With ωB97M-V/SMD//B3LYP-D4, we obtain for the second transition state (TS2) in the mechanism by which HF cleaves the Al–N bond of AlCl2(H2O)-NHAl(OH)2(H2O) (a cluster representing AlN) in water (3 further explicit waters, etchant at 1 mol/L, a path on which the metal first binds the new group; at this point: Al-N breaks) a Wiberg bond index of the Al–N bond to the leaving group of 0.10, an IAO charge on the central Al atom of 1.26 e and a leaving-nitrogen IAO charge of -1.07 e.

Calculations on the second transition state (TS2) in the mechanism by which HF cleaves the Al–N bond of AlF2(H2O)-NHAl(OH)2(H2O) (a cluster representing AlN) in water (3 further explicit waters, etchant at 1 mol/L, a path on which the metal first binds the new group; at this point: Al-N breaks and H transfer) with ωB97M-V/SMD//B3LYP-D4 yield a Wiberg bond index of the Al–N bond to the leaving group of 0.10, an IAO charge on the central Al atom of 1.62 e and a leaving-nitrogen IAO charge of -1.07 e.